* Mo3TiN3 (space group No. 221): DFT-r2SCAN (remark: the magnetic order is undecided) net magnetic moment 0.00 μB per atom
* K3SiF7 (space group No. 127): DFT-r2SCAN net magnetic moment 0.00 μB per atom
* NiCu2Si (space group No. 129): DFT-r2SCAN net magnetic moment 0.00 μB per atom
* AlCd2SbCl4 (space group No. 88): r2SCAN+rVV10 net magnetic moment 0.00 μB per atom
* HgTlGe2O7 (space group No. 74): DFT-r2SCAN net magnetic moment 0.09 μB per atom
* W2ZrB3 (space group No. 63): DFT-r2SCAN net magnetic moment 0.00 μB per atom
* Li12CH16 (space group No. 217): DFT-r2SCAN net magnetic moment 0.00 μB per atom
* NbHf3C4 (space group No. 194): DFT-r2SCAN net magnetic moment 0.00 μB per atom
* Ga2GeTe2 (space group P-3m1): r2SCAN+rVV10 net magnetic moment 0.00 μB per atom
* Sn2Ir (space group No. 229): DFT-r2SCAN (remark: the magnetic order is undecided) net magnetic moment 0.00 μB per atom
* MnPt4Al3 (space group I4/mmm): DFT-r2SCAN net magnetic moment 0.00 μB per atom
* CaFeSnSb2P6O24 (space group No. 146): r2SCAN+U (remark: the magnetic order is undecided) net magnetic moment 0.11 μB per atom
* BaGeAs2O6 (space group No. 205): DFT-r2SCAN net magnetic moment 0.00 μB per atom
* Cu11Ni4Co (space group No. 160): DFT-r2SCAN (remark: the magnetic order is undecided) net magnetic moment 0.21 μB per atom
* Be2MgP2 (space group No. 164): DFT-r2SCAN net magnetic moment 0.00 μB per atom
* Zn2La4KGeAsO5 (space group No. 11): DFT-r2SCAN net magnetic moment 0.00 μB per atom